DFT results

## AlPt2Cd (#123)
rSCAN results
remark: doubtful: it includes the strain energy of another functional's geometry
formation energy: -0.79 eV/atom

## Ga4Se3S (Cm), Cm order with 50% unlike pairs
PET-OMat-S+D3(BJ) (machine-learned potential) results
formation energy: -0.60 eV/atom